First-principles data

Task: estimate the rev-vdW-DF2 result for AlCpCl2 adsorbed on Al-terminated γ-TiAl(110).
Answer: d<sub>min</sub>(Al–Ti), adsorbate Al to surface Ti 2.68 Å, shortest bond from adsorbate Al to surface Al 2.79 Å, d<sub>min</sub>(Cl–Al), adsorbate Cl to surface Al 2.38 Å, maximum C-C bond length within the adsorbate 1.45 Å, Al-C bond length of the adsorbed species 2.10 Å and Al-Cl bond length of the adsorbed species 2.42 Å

Q: What does r2SCAN-D4//ωB97X-D3(BJ) give for the gas-phase dissociation AlH(NEt2) → AlH + NEt2 (remark: not checked against measurements)?
A: The D_0 is 2.57 eV.

Q: What does DFT-PBEsol give for Ce-alloyed anatase TiO<sub>2</sub> with 4 Ce on the Ti sublattice per 8 formula units (single quasirandom supercell with P21 symmetry at zero stress, a ≤ b along the ideal anatase axes) (remark: not checked against measurements; the anatase cell is probably only metastable; the anatase cell is partly reconstructed)?
A: The cell length a is 4.099 Å, the b is 4.099 Å, the cell length c is 10.377 Å, the V<sub>f</sub>.u. is 43.56 Å^3 and the max. cell-angle deviation from 90° is 1.3 deg.

Q: What does RPBE//rev-vdW-DF2 give for the reaction OC(O)C(O)CC(O)O* → CC(O)C(O)O* + CO2* on Cu(111) (remark: not checked against measurements)?
A: The energy of reaction with all species adsorbed separately is -0.57 eV.